[r2SCAN+rVV10] C2H7N4O5PZn (P21/c): average Bader volume per Zn atom = 10.4 Å3, average Bader volume per C atom = 3.9 Å3, average Bader volume per P atom = 2.8 Å3, average Bader volume per O atom = 15.5 Å3, average Bader volume per N atom = 14.6 Å3, average Bader volume per H atom = 2.5 Å3
[r2SCAN+rVV10] C5H4Br2CuN (P2_1/c, monoclinic): me* along b = 4.3 m₀
[r²SCAN] CaBe2Ge2-type Co2P2Th: volume dependence of the magnetic moment, ∂ln m/∂ln V = 1.79, bulk modulus = 180 GPa
[r²SCAN] CaF10Ti2 (C2, monoclinic): Vzz at the Ca nucleus = -1.53 ×10²¹ V/m², asymmetry parameter η of the Ca EFG tensor = 0.88, Ca quadrupolar coupling constant CQ (absolute value) = 1.51 MHz, highest Ca NQR frequency = 0.296 MHz, Vzz at the Ti nucleus = 8.68 ×10²¹ V/m², asymmetry parameter η of the Ti EFG tensor = 0.40
[HSE] Ce3ThO8 (Pm-3m): calculated smallest direct band-gap energy Eg,dir = 3.37 eV, calculated electronic band gap Eg with SOC included = 3.11 eV, calculated minimum direct band gap with spin-orbit coupling = 3.26 eV
[r2SCAN+rVV10] ScTe2 (C2/m, monoclinic): perceptual lightness L* = 73, a* = 0.00, CIELAB b* = -2, CIE 1976 a,b chroma = 2
[r²SCAN] Ca2Co2RhIr2B4 (Fmmm): bulk modulus K = 182 GPa
[r²SCAN] Ag4Ca2GaZn3 (P-4m2, tetragonal): free-carrier plasma energy without interband screening = 5.83 eV, lowest of the three principal unscreened plasma energies = 5.00 eV, lowest bulk plasmon energy = 10.41 eV, quasi-static Q_LSPR (−ε1/ε2) at 633 nm = 2.2, solar absorptance of an opaque sample = 18 %, fraction of daylight transmitted by a 10-nm-thick film = 38 %
[r2SCAN+rVV10] Na3PaTe6Th2 (C2/m, monoclinic): Th 6d orbital occupancy per atom = 2.7, Th 5f orbital occupancy per atom = 0.5, centre of gravity of the occupied Th 5f states with respect to the Fermi energy = -2.37 eV, Pa 6d orbital occupancy per atom = 2.6, Pa 5f orbital occupancy per atom = 1.9, centre of gravity of the occupied Pa 5f states with respect to the Fermi energy = -0.67 eV
[r2SCAN+rVV10] GaSe3V (P2_1/m, monoclinic): average Bader charge of Ga = 1.07 e, average Bader charge of V = 1.37 e, average Bader charge of Se = -0.81 e
[r2SCAN+U] F6RbTl2W (C2/m, monoclinic): W–F nearest-neighbor distance = 2.07 Å, Tl–F nearest-neighbor distance = 2.68 Å, Rb–F nearest-neighbor distance = 2.74 Å
[r²SCAN] Ru2HfIn (P4/mmm): reflectivity at 450 nm = 45 %, reflectivity at 550 nm = 49 %, reflectivity at 633 nm = 46 %, reflectivity at 650 nm = 45 %
[r²SCAN] GaPd2Y (R-3m, rhombohedral): Ga 4p orbital occupancy per atom = 2.3, centre of gravity of the occupied Ga 4p states with respect to the Fermi energy = -3.01 eV
[r²SCAN] BrLu3O4 (Cmcm, orthorhombic): electron effective mass me* along the a direction = 0.31 m₀, electron mass parallel to the c-axis = 0.41 m₀, me* along b = 0.47 m₀
[r²SCAN] AuNTi2Zr (P4/mmm, tetragonal): perceptual lightness L* = 77, a* = 2, CIELAB b* = -1, CIE 1976 a,b chroma = 2
[r2SCAN+U] NiCo(PO4)2 (P21/m): Co quadrupolar coupling constant CQ (absolute value) = 182 MHz, highest Co NQR frequency = 37.6 MHz
[r²SCAN] AsPd4 (P-42_1c, tetragonal): ⟨ε2^inter⟩ (800–2500 nm) = 47
[r2SCAN+rVV10] C12H8CuN8NiO4 (C2/c, monoclinic): Ni quadrupolar coupling constant CQ (absolute value) = 2.33 MHz, highest Ni NQR frequency = 1.16 MHz
[r²SCAN] CoGe2NiY (I-4m2, tetragonal): bulk modulus K = 126 GPa
[r²SCAN] CuIn5LaPt (Imm2, orthorhombic): real part of the dielectric constant at a wavelength of 633 nm = -7.6, ε2 at 633 nm = 29
[r2SCAN+rVV10] C4H24B2MgN4 (P2_12_12, orthorhombic): N–H nearest-neighbor distance = 1.02 Å, H–C nearest-neighbor distance = 1.09 Å, H–B nearest-neighbor distance = 1.21 Å, H–Mg nearest-neighbor distance = 2.02 Å
[r²SCAN] ScTiTaO6 (P42nm): Ti quadrupolar coupling constant CQ (absolute value) = 11.0 MHz, highest Ti NQR frequency = 2.35 MHz, Vzz at the Ta nucleus = -14.4 ×10²¹ V/m², asymmetry parameter η of the Ta EFG tensor = 0.39, Ta quadrupolar coupling constant CQ (absolute value) = 1100 MHz, highest Ta NQR frequency = 232 MHz
[r²SCAN] Ga2PdSc2 (C2/m, monoclinic): formation enthalpy = -0.79 eV atom⁻¹
[r²SCAN] CeFeH5 (Immm, orthorhombic): V/N = 8.3 A^3/atom
[r²SCAN] CaPd4Sn6 (I-42m): absorption cross section per unit volume of a small sphere in water from 400 to 700 nm = 17 μm²/μm³, absorption cross section per unit volume of a small sphere in water from 700 to 1350 nm = 5.2 μm²/μm³
[r²SCAN] Co2Ni (P-3m1, trigonal): formation enthalpy = 0.02 eV atom⁻¹
[r²SCAN] NSc2Zr (Immm, orthorhombic): density of electronic states at εF = 0.77 per eV per atom
[r²SCAN] Ge2MgPt2Y (P-3m1, trigonal): width of the hyperbolic frequency range = 0.00 eV, ⟨ε2^inter⟩ (800–2500 nm) = 23
[r²SCAN] Al5NbZr6 (P2/m, monoclinic): maximum ρλ over the transport axes = 27.0 ×10⁻¹⁶ Ω m²
[r²SCAN] Au4Ga3SnSr2 (P-4m2, tetragonal): reflectivity at 450 nm = 63 %, reflectivity at 550 nm = 68 %, reflectivity at 633 nm = 68 %, reflectivity at 650 nm = 68 %
[r2SCAN+rVV10] C16H11Cl4CsO6 (P-1): O 2p orbital occupancy per atom = 4.5, occupied O 2p band center relative to the valence band maximum = -3.88 eV, Cl 3p orbital occupancy per atom = 5.1, occupied Cl 3p band center relative to the valence band maximum = -3.37 eV
[r²SCAN] Ca2LaRh9 (R-3m, rhombohedral): formation enthalpy = -0.39 eV atom⁻¹